{"compound": "Sc2ZrAl6", "space_group": "P6/mmm", "method": "HSE", "density of states within about 0.2 eV of the Fermi level [states/eV per atom]": 0.270}
{"compound": "Ti3Nb13", "space_group": "Amm2", "system": "Sc on the Ti site (next to 12 Nb and 2 Ti), 1/6 substitution", "method": "r²SCAN", "lattice constant a [Å]": 6.612, "lattice constant b [Å]": 9.360, "lattice constant c [Å]": 9.317, "mean distance from the doped site to its 14 nearest neighbours [Å]": 3.107, "change in volume per atom [%]": 0.927}
{"compound": "Mg6In8Ga", "space_group": "R-3", "method": "GGA-PBEsol", "density of states within about 0.4 eV of the Fermi level [states/eV per atom]": 0.401}
{"compound": "(100)-oriented LaNi2Si2 surface", "space_group": "P4/nmm", "system": "6.1 Å thin film", "method": "r2SCAN+rVV10", "remark": "doubtful: it includes the strain energy of another functional's geometry", "surface energy [J/m²]": 1.7}